Simulation summary

Task: estimate the MS-B86bl result for SeSn₃Te₂ [I4/mmm, #139] (+1% uniaxial strain along [001]).
Answer: E_strained − E_unstrained 1.123 meV per atom and uniaxial normal stress (compression negative) 1.165 GPa

Q: What does PBEsol give for B₂BaGa₂O₇ [Cmcm, #63] (-4.5% biaxial strain in the (001) plane, other dimensions held)?
A: The E_strained − E_unstrained is 45.11 meV per atom and the avg. in-plane stress (+ = tension) is -13.93 GPa.